First-principles data

formula; symmetry; system; theory; remark; smallest-magnitude principal value of the ⁶⁹Ga hyperfine tensor [MHz]; ⁶⁹Ga A-tensor eigenvalue of intermediate magnitude [MHz]; largest-magnitude principal value of the ⁶⁹Ga hyperfine tensor [MHz]
wurtzite GaN; P6_3mc; Mn–P defect pair (Mn(Ga)–P(N)), charge +1, spin 3/2, about Cs symmetry, nucleus: Ga with 4 N at 1.92 to 1.99 Å, 2.92 Å from the atom with the most spin; HSE06; the isotropic part lacks core polarization; 17.9; 18.0; 21.2
β-Ga2O3; C2/m; Ca on Ga's site next to Cl on O's site, charge +1, spin 1/2, on the O site with 3 Ga at a mean 1.91 Å and the Ga site with 6 O at a mean 2.00 Å, about C1 symmetry, nucleus: Ga with 4 O at 1.81 to 1.91 Å, 1.91 Å from the atom with the most spin; HSE06; the isotropic part lacks core polarization; -76.0; -81.3; -83.8